At the HISS level, a Ga vacancy near the interface of Al2O3 on GaN(0001) (0.8 Å into the GaN from interface 1, the Ga face, (0001), of GaN against Al2O3, at a site bonded to 3 N + 1 O, Fermi level at the VBM of GaN, against α-Ga) (remark: one site in one model; a broken-symmetry spin state; a hybrid's energy for a metal is a doubtful reference; not checked against measurements) shows a defect formation energy E$_{f}$ for q = 0 of 7.32 eV.
At the ωB97M-V//ωB97X-D3(BJ) level, the gas-phase dissociation AuBr⁺ → Au⁺ + Br (remark: not checked against measurements; includes a large, rough spin-orbit shift) shows an energy change on dissociation at 0 K of 1.79 eV.
According to harmonic transition-state theory on r²SCAN+rVV10//rev-vdW-DF2, WO(OH)Cl$_{2}$(a) → WOCl$_{2}$(a) + OH(a) at the Si-terminated WSi$_{2}$(112) surface, tetragonal polymorph (remark: the same calculation in rev-vdW-DF2 missed its lab check on barriers; the surface itself rearranges) has a log10 of the forward rate constant in s⁻¹ at 200 °C of 13.0, a log10 of the forward rate constant in s⁻¹ at 300 °C of 13.1, a log10 of the forward rate constant in s⁻¹ at 400 °C of 13.1 and a log10 of the reverse reaction rate per site in s⁻¹ at unit coverages and 300 °C of 4.8.
According to transition-state theory on optB88-vdW//r²SCAN+rVV10, H2O adsorbed on a full inhibitor layer of (dimethylamino)trimethylsilane (bound by SiMe3(NMe2) + H* → SiC3H9* + C2H7N; 2.7 per nm²) on amorphous MoO$_{3}$ with 4.1 OH/nm² (model of the native oxide on Mo) (1.46 nm² cell, gas at 10 Pa) (remark: r2SCAN+rVV10 missed its lab check on layers' densities and losses; one patch of a glass that a learned potential made) has a log10 θ$_{eq}$ of the intact molecule at 250 °C, neglecting reactions of -8.1.
At the r²SCAN-D4//ωB97X-D3(BJ) level, the gas-phase dissociative electron attachment e⁻ + BCl2(NEtMe) → BCl(NEtMe) + Cl⁻ (remark: not checked against measurements) shows a 0 K thermochemical limit for the reaction of 1.43 eV.
According to ωB97M-V/C-PCM//B3LYP-D4, the aqueous cleavage of the Ge-S bond of Ge(OH)3-SGeH3 (a cluster model of sulfur-passivated germanium) by water (3 further explicit waters, in pure water, associative path) (remark: this method missed its lab check; the change with temperature is unreliable) has a log₁₀(k$_{TST}$/s⁻¹) per bond (pure H₂O, 80 °C) of -2.5 and a log₁₀(k$_{TST}$/s⁻¹) per bond (pure H₂O, 160 °C) of -1.6.
According to LAK + Boltzmann transport, hcp Ru(10-10) with one surface Ru vacancy per cell (cut with its top layer 0.78 Å above the next, 92 Å² surface cell) (remark: the same calculation in r2SCAN missed its lab check) has a diffusivity of surface scattering, 1 - p (0 if perfectly specular) of 0.694, a direction-averaged (ρ − ρ$_{bulk}$)·d per surface of a thick film of 4.69 μΩ cm nm, a thickness-normalised excess resistivity Δρ·d for one surface of a thick film, current in the [1$\bar{2}$10] direction of 6.08 μΩ cm nm, a thickness-normalised excess resistivity Δρ·d for one surface of a thick film, current in the [0001] direction of 3.30 μΩ cm nm, a per-defect diffuse scattering cross section of 21.9 Å² and an excess ρ·t over the clean surface for a normalized defect density of 1 nm⁻² of 1.48 μΩ cm nm.
According to r²SCAN+rVV10, one Pt atom on free-standing monolayer 1H-MoS2 with O in place of one S of the upper face (remark: not checked against measurements) has a penetration barrier from above, relative to the landing site of 4.67 eV and a crossing barrier from the lower face to the upper face, with the landed adatom as initial state of 4.91 eV.